Calculated properties

According to PBE0-D3(BJ)//ωB97X-D3(BJ), gaseous ZrH(iPr)3 (name: hydridotriisopropylzirconium) (remark: not checked against measurements) has a vertical ionization energy of 7.52 eV, an adiabatic ionization energy (the cation is rearranged) of 6.76 eV, an adiabatic electron affinity (the anion is rearranged) of 0.17 eV and an anion vertical detachment energy (the anion is rearranged) of 0.48 eV.

According to r²SCAN+rVV10, a short-circuited Mo(110)/wurtzite Al0.67Sc0.33N(0001)/Mo(110) capacitor (8 cation planes thick, ordered alloy with zigzag chains of the rarer cation, bcc Mo strained to fit the film, abrupt single-domain model, with Al in place of all the outermost cations at its top interface, polarized toward the top interface, at the interface that the polarization points away from) (remark: not checked against measurements) has an areal density of contacts from the film's N to the electrode's Mo of 19.3 per nm², a shortest length of contacts from the film's N to the electrode's Mo of 2.07 Å, a mean length of contacts from the film's N to the electrode's Mo of 2.33 Å, an areal density of contacts from the film's Al to the electrode's Mo of 13.3 per nm², a shortest length of contacts from the film's Al to the electrode's Mo of 2.66 Å and a mean length of contacts from the film's Al to the electrode's Mo of 2.92 Å.

According to DFT-r2SCAN, Sn on In's site next to interstitial H in zinc-blende InP (F-43m) (charge 0, C3v symmetry, atom: the defect's H, with 1 P as neighbours) has an on-site force constant (stiffest axis, with all other atoms held) of 17.7 eV/Å², an on-site force constant (middle axis, with all other atoms held) of 2.16 eV/Å², an on-site force constant (softest axis, with all other atoms held) of 2.16 eV/Å² and a harmonic zero-point energy with H less that with D of 67 meV.

At the PBEsol ΔSCF on r²SCAN+rVV10 geometries level, an I atom (bonded to Si, and to Si of the surface; one of 2 alike) of intact adsorbed SiH2I2 on beta-Si3N4 (0001) (clean surface) (coverage = 0.67/nm2) (remark: its lab check passed, but had no case like this; the surface is metastable, as it has a lower form; at best metastable, as a reacted form is lower) shows a core-level I 3d5/2 binding energy (from the vacuum level of the adsorbate-free surface, calibrated to one measured line) of 626.95 eV.

According to DFT-PBEsol, diffusion of the pair of substitutional Mg and a vacancy on Cu sites along the Σ5 (310)[001] symmetric tilt grain boundary in θ-CuAl2 (remark: not checked against measurements; the defect's lowest form includes an antisite, and might come apart; a path might leave an antisite behind; a lower path may exist) has a migration barrier (along [001]) of 1.59 eV, a migration barrier (along [1-30]) of 2.49 eV, a migration barrier in the easiest direction minus the bulk's of 0.58 eV and a migration barrier in the easiest direction minus the bulk's, plus the segregation energy of 0.09 eV.

At the DFT-HSE06 level, Mg replacing Al next to Si replacing Al (Mg_Al–Si_Al) in alpha-aluminum oxide (minimum-energy configuration at every charge state) (remark: not checked against measurements) shows a relaxation volume (charge 0) of 0.9 Å³, a slope of the formation energy with tensile biaxial strain in the (001) plane (charge 0) of -21 meV/% and a slope of the formation energy with tensile strain under uniaxial stress along [100] (charge 0) of -7 meV/%.

At the rev-vdW-DF2 level, the H2/Rh(100) adsorption system (remark: this method missed its lab check on binding energies; some starts fell apart, so it may be short-lived) shows a harmonic free energy of adsorption at 10 Pa (200 °C) of 0.61 eV, a harmonic free energy of adsorption at 10 Pa (300 °C) of 0.74 eV and a harmonic free energy of adsorption at 10 Pa (400 °C) of 0.87 eV.

At the PBEsol on r²SCAN+rVV10 geometries level, a t-ZrO2 (101) slab in vacuum (P42/nmc, 6 cation layers) (indexed on a 3.6 × 3.6 × 5.2 Å cell, with 2 H2O taken up on each face, doped with 1 Sr for Zr and 1 O vacancy per 45 Å² cell, dopants in the second cation layer) (remark: not checked against measurements; includes a lasting rearrangement of the host) shows a solution energy (taking up rock-salt SrO and giving off monoclinic ZrO2) of -0.426 eV per Sr.

At the r²SCAN+rVV10 level, planar-constrained hexagonal h-GaN with 33.3% of the cations replaced by Gd (lattice-matched in plane to wurtzite (0001), biaxially strained by 0%, one SQS supercell (Ga32Gd16N48)) (remark: not checked against measurements) shows an energy relative to the wurtzite film of 354.1 meV per formula unit.

According to rev-vdW-DF2, SiCl4_ad on the Si termination of tetragonal WSi2(112) already bearing O adatoms at an areal density of 2.4 nm⁻² (periodic surface cell of 1.24 square nanometres) (remark: the layer rearranges into a lower form than its reference) has a net Bader charge on the adsorbate of -0.02 e, a work function change on adsorption of -0.11 eV and a highest harmonic wavenumber of the adsorbate of 593 cm-1.

According to ωB97M-V//r²SCAN+rVV10, the reaction H2(g) + Cl* → H* + HCl(g) (exchange with a surface group; the molecule's H atom bonds to the surface group's Cl atom, and the rest of the molecule stays on the surface) at a surface In atom on otherwise H-terminated InN(0001) (three-quarters of the surface atoms H-terminated, an adjacent In among them, A = 1.30 nm² per cell) (remark: not checked against measurements) has an adsorption energy before reaction (negative if bound) of -0.23 eV and a reaction energy (from the separated reactants to the separated products) of 1.33 eV.

At the r²SCAN+rVV10 level, octafluorocyclobutane adsorbed on fluorinated wurtzite ZnO(10-10), with 11.9 F per nm² (adsorbed as the whole molecule, 0.75 per square nanometre) (remark: not checked against measurements; the surface is metastable, as it has a lower form) shows an adsorption energy (negative if bound) of -0.58 eV.

According to rev-vdW-DF2, Al(CH3)2 adsorbed on the Al-terminated (100) face of RuAl after preadsorption of 6.5 CH3 species per nm² (periodic surface cell of 1.07 square nanometres) (remark: the layer rearranges into a higher form than its reference, and a lower one may exist; an adsorbed state may be short-lived) has a net Bader charge on the adsorbate of 0.43 e, a work function change on adsorption of -0.37 eV and a highest harmonic wavenumber of the adsorbate of 3025 cm-1.

According to rev-vdW-DF2//r²SCAN+rVV10, the etch step *AlF2 + *N + HF(g) + H2O(g) → *AlF2-F + *N-H + H2O(g) (HF splitting its H-F bond over AlF2 and N, with H2O as the proton's relay) on AlN(0001) with 3/4 ML F, relative to top-layer Al (lateral cell size: 1.00 nm²) (remark: not checked against measurements; a barrierless path may exist; a higher saddle may lie on the way; a lower path may exist; other bonds change too; the polar slab has an unscreened field; the product isn't quite the equation's; the saddle covers only a later part of the step; the saddle covers only part of the step) has a reverse barrier (from the adsorbed products) of 1.03 eV.

At the RPBE level, F atom migration along the coincidence-matched Ir(111)/TiN(111) heterointerface with Ti-terminated TiN (16:13 coincidence cell, rotation angle 13.9°, TiN strained by 0.8% and 0.8%) (remark: the same calculation in r2SCAN missed its lab check; an idealized interface; metastable, as the host can rebuild around the defect) shows an activation energy in the easiest direction minus the bulk's of -0.79 eV and an activation energy in the easiest direction minus the bulk's, plus the segregation energy of -3.48 eV.

At the DFT-HSE06 level, O at an interstitial site (O_i) in InAl3P4 (P-43m) (alloy with ordered site occupancies) (remark: a lower state may be missing; a charge may not be stable; the host's gap may be too narrow; this method missed its lab check) shows a transition level above valence band (0/-2) of 1.66 eV and a transition level below conduction band (0/-2) of 0.74 eV.